Calculated properties

MgSe [R3m, no. 160] / r²SCAN / lattice constant a 4.210 angstrom / cell length c 30.71 angstrom / mass per unit volume 3.275 g/cm³ / average nearest-neighbor distance 2.571 angstrom / shortest Se–neighbor distance in the first coordination shell 2.569 angstrom / maximum distance from Se to its first-shell neighbors 2.578 angstrom; vs measured: MgSe (phase not stated): density 4.21 g/cm³
MoRh2W [Pmmm, no. 47] / r²SCAN / lattice constant a 2.733 angstrom / lattice constant b 3.899 angstrom / cell length c 5.465 angstrom / mass per unit volume 13.85 g/cm³ / average nearest-neighbor distance 2.732 angstrom
HfIn6Mg2Zr3 [I4mm, no. 107] / r²SCAN / lattice constant a 4.456 angstrom / cell length c 26.58 angstrom / mass per unit volume 7.487 g/cm³ / average nearest-neighbor distance 3.130 angstrom / shortest Mg–neighbor distance in the first coordination shell 3.151 angstrom / maximum distance from Mg to its first-shell neighbors 3.161 angstrom
B6NbSc2 [P6/mmm, no. 191] / r²SCAN / lattice constant a 5.393 angstrom / cell length c 3.436 angstrom / mass per unit volume 4.752 g/cm³ / average nearest-neighbor distance 2.019 angstrom
Mg3Se4Zn [Amm2, no. 38], (010) in-plane biaxial strain of -1% / r²SCAN / lattice constant a 4.159 angstrom / lattice constant b 10.25 angstrom / cell length c 9.859 angstrom / mass per unit volume 3.590 g/cm³ / average nearest-neighbor distance 2.502 angstrom / shortest Se–neighbor distance in the first coordination shell 2.460 angstrom
Li2MnSe4Sn [I-4, no. 82], (001) in-plane biaxial strain of +3% / HSE06 / lattice constant a 6.149 angstrom / cell length c 11.11 angstrom / mass per unit volume 3.981 g/cm³ / average nearest-neighbor distance 2.561 angstrom / shortest Mn–neighbor distance in the first coordination shell 2.564 angstrom / maximum distance from Mn to its first-shell neighbors 2.564 angstrom; vs measured: unstrained Li2MnSe4Sn (orthorhombic): density 4.126 g/cm³ (X-ray density)
Al4N3P [P-43m, no. 215] / r²SCAN / lattice constant a 4.650 angstrom / mass per unit volume 2.988 g/cm³ / average nearest-neighbor distance 1.990 angstrom / shortest Al–neighbor distance in the first coordination shell 1.961 angstrom / maximum distance from Al to its first-shell neighbors 2.193 angstrom
Cd3SeTe3Zn [R3m, no. 160] / HSE06 / lattice constant a 4.489 angstrom / cell length c 44.11 angstrom / mass per unit volume 5.593 g/cm³ / average nearest-neighbor distance 2.697 angstrom / shortest Cd–neighbor distance in the first coordination shell 2.711 angstrom / maximum distance from Cd to its first-shell neighbors 2.836 angstrom
KO2RbZn [I4mm, no. 107] / r²SCAN / lattice constant a 4.019 angstrom / cell length c 13.37 angstrom / mass per unit volume 3.412 g/cm³ / average nearest-neighbor distance 2.139 angstrom / avg. distance from Rb to its 5 NNs 2.852 angstrom
BCuHgS4Zn [I-4, no. 82] / r²SCAN / lattice constant a 5.384 angstrom / cell length c 9.841 angstrom / mass per unit volume 5.455 g/cm³ / average nearest-neighbor distance 2.114 angstrom
rocksalt AlN, +1.6% axial strain in the [111] direction / r²SCAN / lattice constant a 4.053 angstrom / mass per unit volume 4.090 g/cm³ / average nearest-neighbor distance 2.027 angstrom / shortest Al–neighbor distance in the first coordination shell 2.027 angstrom / maximum distance from Al to its first-shell neighbors 2.027 angstrom / average transverse strain -0.088 %; vs measured: unstrained AlN (P63mc): density 3.255 g/cm³ (ceramic, 98-99.8% purity); unstrained AlN (rock-salt (B1), Fm-3m): a = 4.045 Å (X-ray powder diffraction)
L10 NiPd [P4/mmm] / r²SCAN / lattice constant a 2.689 angstrom / cell length c 3.568 angstrom / mass per unit volume 10.63 g/cm³ / average nearest-neighbor distance 2.607 angstrom